Computed values

crystal; symmetry; case; functional; remark; result
3C-SiC; F-43m; interstitial Pt, in the lowest form on its migration path; r2SCAN meta-GGA; not checked against measurements; relaxation volume ΔV_rel of the 0 charge state 21.7 Å3
monoclinic HfO2; P21/c; Mo_Hf center, charge-state-specific ground-state geometry; DD-r²SCAN; not checked against measurements; "relaxation volume for q = +1, E_F at the VBM -5.2 Å3; defect relaxation volume in charge state +1 at E_F = E_CBM -4.0 Å3"
Si; -; Pd_Si center, charge-state-specific ground-state geometry; HSE06 hybrid DFT; -; "relaxation volume for q = +1, E_F at the VBM -1.2 Å3; defect relaxation volume in charge state +1 at E_F = E_CBM -4.0 Å3; minimum dE_f/dε over defect orientations for biaxial tensile strain in the (001) plane, q = +1, E_F at the VBM -34 meV/%; maximum dE_f/dε over defect orientations for biaxial tensile strain in the (001) plane, q = +1, E_F at the VBM 31 meV/%; lowest slope of formation energy vs. tensile strain among defect orientations, uniaxial stress along [110], charge +1, Fermi level at the valence band maximum -67 meV/%; maximum strain derivative of the defect formation energy over orientations, uniaxial tension along [110], charge state +1, Fermi level at the VBM 35 meV/%"